Q: What does r2SCAN+rVV10 shifted to the HSE06 gap give for Th3Bi4 in I-43d?
A: The direct absorption at 589 nm is 48 per μm and the efficiency of an ideal solar cell 0.5 μm thick by direct absorption is 3.1 %.

Task: estimate the r2SCAN shifted to the HSE06 gap result for Co1 Ga1 Li1 V1 in F-43m.
Answer: direct absorption at 589 nm 120 per μm and efficiency of an ideal solar cell 0.5 μm thick by direct absorption 32.8 %

Task: estimate the r2SCAN shifted to the HSE06 gap result for Ga1 O6 Ru1 Sr2 in Fm-3m.
Answer: direct absorption at 589 nm 0.00 per μm and efficiency of an ideal solar cell 0.5 μm thick by direct absorption 6.4 %

Q: What does r2SCAN+rVV10 shifted to the HSE06 gap give for SrCaAgSb in F-43m?
A: The direct absorption at 589 nm is 33 per μm and the efficiency of an ideal solar cell 0.5 μm thick by direct absorption is 1.3 %.

Task: estimate the r2SCAN shifted to the HSE06 gap result for Au3 Lu3 Sb4 in I-43d.
Answer: direct absorption at 589 nm 68 per μm and efficiency of an ideal solar cell 0.5 μm thick by direct absorption 23.6 %

Q: What does r2SCAN shifted to the HSE06 gap give for N1 Sm1 in Fm-3m?
A: The direct absorption at 589 nm is 23 per μm and the efficiency of an ideal solar cell 0.5 μm thick by direct absorption is 18.1 %.

Task: estimate the r2SCAN shifted to the HSE06 gap result for LiTiCoSn in F-43m.
Answer: direct absorption at 589 nm 98 per μm and efficiency of an ideal solar cell 0.5 μm thick by direct absorption 16.1 %

Q: What does r2SCAN+rVV10 shifted to the HSE06 gap give for Ce1 Cs2 Se6 U1 in Fm-3m?
A: The direct absorption at 589 nm is 13 per μm and the efficiency of an ideal solar cell 0.5 μm thick by direct absorption is 25.2 %.